First-principles data

compound  system  theory  remark  result
the reaction Ru(EtCp)* + O* → Ru(cyclo[C(CHCH3)CHCHCHCH])* + OH* on Ru(0001)  -  r2SCAN+rVV10//rev-vdW-DF2  this method puts whole depositions too far uphill  energy of reaction with all species adsorbed separately 0.57 eV
dissociation of adsorbed CH3CH into CH2CH* and H* on Si-terminated Mo5Si3(110)  -  RPBE//rev-vdW-DF2  not checked against measurements  energy of reaction with all species adsorbed separately 0.19 eV
clean (0001)-oriented α-Al2O3 slab  etch step *Al + *OH + HF(g) → *Al-F + H2O(g) (HF turning OH into H2O; once the site has reacted with 1 HF), surface area of 1.37 nm² per cell  r2SCAN+rVV10  not checked against measurements; a surface atom is also pulled from its site  ΔE (separated reactants → separated products) 1.76 eV; reaction energy from the separated reactants to the adsorbed products, before desorption 0.37 eV
surface reaction MoO(OH)Br2_ads → MoOBr2_ads + OH_ads on Mo3Si(110), Si termination  -  r2SCAN+rVV10//rev-vdW-DF2  this method puts whole depositions too far uphill  energy of reaction with all species adsorbed separately 0.03 eV